Simulation summary

According to r2SCAN meta-GGA, GaMgN4PZn (Pc) has a v_t (polycrystal) of 4.591 km/s and a Debye temperature from elastic constants of 688.4 K.
At the MACE-MPA-0 (machine-learned potential) level, NbO8ScTaY (P2) shows a v_t (polycrystal) of 2.900 km/s and a Debye temperature from elastic constants of 416.1 K.
According to SevenNet-l3i5 (machine-learned potential), Pb3Pt6SbZn2 (Pm) (remark: doubtful: it relaxed to a cell whose proportions differ from the given one's by over 8%) has a v_t (polycrystal) of 1.343 km/s and a Debye temperature from elastic constants of 164.9 K.
According to PET-OMat-S (machine-learned potential), Ga4InN3PSb (Cm) has a v_t (polycrystal) of 3.002 km/s and a Debye temperature from elastic constants of 386.5 K.
According to HSE06 hybrid DFT, Na3LiH4Se4 (P2) has a v_t (polycrystal) of 1.186 km/s and a Debye temperature from elastic constants of 138.9 K.
According to DFT (PBEsol), LaNa2S4Sb (P2/m) has a v_t (polycrystal) of 2.568 km/s and a Debye temperature from elastic constants of 296.0 K.
According to r2SCAN meta-GGA, TaMoRh8 (Cmmm) has a v_t (polycrystal) of 3.267 km/s and a Debye temperature from elastic constants of 446.9 K.
At the PET-OMat-S (machine-learned potential) level, Pd3PtSc2Zn3 (Cm) shows a v_t (polycrystal) of 2.054 km/s and a Debye temperature from elastic constants of 273.1 K.
At the PET-MAD-S 1.6 (machine-learned potential) level, Mo4Nb3Ta4VW4 (Amm2) shows a v_t (polycrystal) of 2.195 km/s and a Debye temperature from elastic constants of 287.4 K.
According to DFT (PBEsol), AsGe2HgP3Zn (P1) has a v_t (polycrystal) of 2.720 km/s and a Debye temperature from elastic constants of 323.4 K.
At the PET-OMAD-S (machine-learned potential) level, In3La2Se6Y (C2/m) shows a v_t (polycrystal) of 1.653 km/s and a Debye temperature from elastic constants of 179.4 K.
According to EAM (force field), Cu3PdTa6 (Amm2) has a v_t (polycrystal) of 1.762 km/s and a Debye temperature from elastic constants of 233.1 K.
According to DFT (PBEsol), MgAs2 (Pna21) has a v_t (polycrystal) of 2.132 km/s and a Debye temperature from elastic constants of 238.1 K.
According to PET-OMAD-S (machine-learned potential), Hf3ZrAl2 (P-3m1) has a v_t (polycrystal) of 2.447 km/s and a Debye temperature from elastic constants of 301.1 K.
According to PET-OMat-S (machine-learned potential), Cd2Mg5Te8Zn (Amm2) has a v_t (polycrystal) of 1.717 km/s and a Debye temperature from elastic constants of 176.6 K.
At the PET-OMAD-S (machine-learned potential) level, Ba2LaRu6Sb6 (Fmmm) shows a v_t (polycrystal) of 2.191 km/s and a Debye temperature from elastic constants of 257.6 K.
At the SevenNet-0 (machine-learned potential) level, Zr3TiCo4Ni4Zn4 (I-42m) (remark: doubtful: it relaxed to a cell whose proportions differ from the given one's by over 8%) shows a v_t (polycrystal) of 1.768 km/s and a Debye temperature from elastic constants of 249.9 K.
According to PET-MAD-S 1.6 (machine-learned potential), Hf2Ta4Si3Ge (Amm2) has a v_t (polycrystal) of 2.915 km/s and a Debye temperature from elastic constants of 378.2 K.
According to DFT (PBEsol), Cl2LiO4Sb3 (Amm2) has a v_t (polycrystal) of 2.278 km/s and a Debye temperature from elastic constants of 299.4 K.
At the SG4 level, Mg2Al3GaO8 (R-3m) shows a v_t (polycrystal) of 4.825 km/s and a Debye temperature from elastic constants of 750.9 K.
According to PET-OMat-S (machine-learned potential), InNi6PdSbSn3 (Pmm2) has a v_t (polycrystal) of 2.171 km/s and a Debye temperature from elastic constants of 282.7 K.
According to PET-OMat-S (machine-learned potential), Al8IrPt4Rh (P2/m) has a v_t (polycrystal) of 2.938 km/s and a Debye temperature from elastic constants of 391.2 K.
According to PET-OMAD-S (machine-learned potential), SrMg5SeS5 (P1) has a v_t (polycrystal) of 3.680 km/s and a Debye temperature from elastic constants of 452.2 K.
According to PET-OMat-S+D3(BJ) (machine-learned potential), SnGe5Se12 (C2) has a v_t (polycrystal) of 1.524 km/s and a Debye temperature from elastic constants of 163.3 K.